{"compound": "initially bare amorphous HfO2, then modified (added HCl: 10.0 per nm²)", "system": "recoil ejection of HCl from the surface, kick along the outward normal to the group HCl as a whole, which has no covalent bonds to the surface and whose Cl lies 1.31 Å below the highest atom, 1.19 nm² cell at 0 K", "method": "HSE06 on r2SCAN geometries", "remark": "not checked against measurements; a learned potential made the glass", "rigid separation energy of neutral HCl from the surface (no atoms relaxed) [eV]": 0.28}